Calculated properties

PBEsol run on SrPtSn in P6̄2m, #189 finished: E_f = -0.82 eV per atom
r2SCAN+rVV10 run on HfSeS in F4̄3m, #216, interstitial Ag atom (Agᵢ) finished: lattice volume expansion due to a single silver interstitial = 7.9 Å3, change in total magnetization of the cell upon insertion of one Ag atom = 0.00 μB
the study of a defect in HSE06 (in r2SCAN+rVV10's lattice) run on AsSeCl in P2₁/c, #14, Zr replacing As (Zr_As) finished: Zr donor level below the conduction band minimum (HSE06) = 0.41 eV, acceptor transition level of the defect above the valence band maximum (HSE06) = 1.80 eV, min(ET − EV, EC − ET) for the deepest defect level in HSE06 = 0.41 eV
r2SCAN run on Y2PaRu in Pnma finished: maximum local moment m_max = 0.30 μB, μ0M = 0.12 T, magnitude of the spin polarization at the Fermi level = 33 %
r2SCAN+rVV10 run on Rb₂Ge₂Se₅ in P4̄3m, #215 finished: E_f = -0.77 eV per atom
r2SCAN run on CsTa₆₈S₈ in Cmmm, #65 finished: volume = 18.5 Å3/atom
HSE06+D3 run on GeAsS₃F in C2/m, #12 finished: calculated bandgap = 2.94 eV
r2SCANh run on In₁₄CrGe₆S₂₈ in P1, #1 finished: calculated bandgap = 1.39 eV
r2SCAN+rVV10 run on AgBiTe₂ in R3̄m, #166 finished: ρ_calc = 8.18 g/cm³, energy relative to competing phases = 13 meV/atom, cohesive energy of the solid = 2.87 eV per atom, N(EF) = 0.04 per eV per atom; vs expt.: AgBiTe2 (room-temperature phase, hexagonal): density = 8.3 g/cm³ (298 K, not thermodynamically stable, X-ray)
RPBE run on Ta3In2C2 in P-3m1, compare: mixture finished: DFT-RPBE band gap energy Eg = 0.00 eV
r2SCAN+D4 run on GeS in R3̄m, #166 finished: net magnetic moment μ = 0.00 μ_B/atom
r2SCAN run on GdSc₁₄TiO₂₄ in P1, #1 finished: volume = 12.0 Å3/atom
r2SCAN+rVV10 run on MgZnBeTe₃ in P6₁, #169 finished: net magnetic moment μ = 0.00 μ_B/atom
BEEF-vdW run on ReOs₃Ir₃ in P6₃/m, #176, compare: elements finished: E_f (BEEF-vdW) = -0.093 eV per atom, formation energy uncertainty from the BEEF-vdW ensemble = 0.021 eV per atom
r2SCAN run on La7Sc8ThO24 in P1 finished: E_f = -3.75 eV per atom
HSE06 run on KBa₂IrO₆ in P2₁/c, #14 finished: calculated minimum direct band gap = 1.21 eV
r2SCAN run on Rb2Os2O9 in P1 finished: net magnetic moment μ = 0.00 μ_B/atom
r2SCAN+rVV10 run on Mg₃Te₂Se in Cc, #9 finished: volume = 30.7 Å3/atom
r2SCAN run on LaMoO5 in P21/c finished: bulk modulus B = 47 GPa
r2SCAN+rVV10 run on BiGaF₈ in C2/m, #12 finished: E_f = -2.34 eV per atom
r2SCAN run on LuMgCu in P-62m finished: volume = 20.1 Å3/atom
r2SCAN run on Ni₂CuIn₆ in I4/mcm, #140 finished: volume = 18.7 Å3/atom
r2SCAN run on Ta3Au2C2 in P-3m1 finished: bulk modulus B = 214 GPa
r2SCAN run on Sc₇O₆N₂ in Cmcm, #63 finished: bulk modulus B = 189 GPa
r2SCAN+rVV10 run on OsC₂O₂I₂ in P1̄, #2 finished: volume = 22.8 Å3/atom
the study of a defect in DD-RSH-CAM (with r2SCAN+rVV10's lattice and size correction) run on Cd₃Te₂Br₂ in P4₂/nmc, #137, Br-site vacancy (V_Br) finished: donor ionisation energy EC − ED calculated with DD-RSH-CAM = 0.52 eV, DD-RSH-CAM acceptor ionisation energy of the defect, measured from the valence band edge = 2.11 eV, depth of the deepest anion vacancy level from the nearest band edge (DD-RSH-CAM) = 0.52 eV
r2SCAN run on (110) Be₂Ge₂As₃P surface in C2, #5 finished: surface energy γ = 1.04 J/m2
r2SCANh run on Mg₇Cd₃Zn₂As₈ in Pmm2, #25 finished: calculated minimum direct band gap = 1.33 eV, ρ_calc = 4.36 g/cm³, energy relative to competing phases = 24 meV/atom
a learned potential, on slabs that it relaxed and DFT didn't run on L21 Cu₂ZrAl, face: (1 0 0) finished: mean surface energy γ of the equilibrium morphology (slabs relaxed by ML force field, not by DFT) = 2.11 J/m2, Wulff area fraction of the main facet family from slabs relaxed with a machine-learning potential but not with DFT = 27 %, flatness of the Wulff construction from slabs optimized with a machine-learned interatomic potential and not with DFT = 1, equilibrium morphology elongation (slabs optimised with an ML potential, not with DFT) = 1, sphericity Ψ of the Wulff construction from slabs optimized with a machine-learned interatomic potential and not with DFT = 0.99, proportion of the equilibrium habit covered by {100} faces, based on MLP-relaxed slabs without DFT re-relaxation = 8 %
r2SCAN run on Ta₂₇Fe₂₄Si in R3̄m, #166 finished: ρ_calc = 13.63 g/cm³, energy relative to competing phases = 1 meV/atom, cohesive energy of the solid = 6.50 eV per atom, N(EF) = 0.76 per eV per atom
r2SCAN run on MoNi₄Cu₂Pb in I4̄m2, #119 finished: bulk modulus B = 108 GPa
r2SCAN run on NdNiAl in P6̄2m, #189 finished: r.m.s. velocity on the Fermi surface = 3.07 10⁵ m/s, plasma frequency for light polarized along a = 2.45 eV, ωp (E ∥ b) = 2.45 eV, c-axis plasma energy ħω_p = 4.03 eV